DFT results

Compound & Space group & System & Theory & Chemical isomer shift of Ir relative to iridium metal [mm/s] \\
\hline
IrCaB & P$\bar{6}$m2, #187 & iridium-193 Mössbauer spectra & DFT (r2SCAN) & 2.33 \\
In6IrSe2S & P1 & 193Ir Mössbauer spectrum & r2SCAN+rVV10 & -0.27 \\
Al$_{3}$Ga$_{2}$IrSc$_{3}$ & P$\bar{6}$2m, #189 & iridium-193 Mössbauer spectra & DFT (r2SCAN) & 0.98 \\
Bi$_{4}$IrBr$_{2}$ & C2/m, #12 & iridium-193 Mössbauer spectra & r2SCAN+rVV10 & -0.71 \\
Ir$_{2}$V$_{5}$Nb & P$\bar{4}$m2, #115 & iridium-193 Mössbauer spectra & DFT (r2SCAN) & 2.24 \\
IrCoAsO$_{6}$ & P$\bar{3}$1c, #163 & iridium-193 Mössbauer spectra & DFT (r2SCAN) & -0.16 \\
TiTa5Ir2 & P-4m2 & 193Ir Mössbauer spectrum & DFT (r2SCAN) & 1.52 \\
IrMgKCl$_{6}$ & P$\bar{3}$1c, #163 & iridium-193 Mössbauer spectra & r2SCAN+rVV10 & -2.04 \\
Pd$_{2}$IrMg$_{6}$ & P$\bar{3}$m1, #164 & iridium-193 Mössbauer spectra & DFT (r2SCAN) & 0.25 \\
Al$_{8}$IrSc$_{2}$ & P4/mmm, #123 & iridium-193 Mössbauer spectra & DFT (r2SCAN) & 0.85 \\
Al$_{5}$CuIrBa & Imm2, #44 & iridium-193 Mössbauer spectra & DFT (r2SCAN) & 1.02 \\
Ba8IrAu2 & C2/m & 193Ir Mössbauer spectrum & DFT (r2SCAN) & 3.18 \\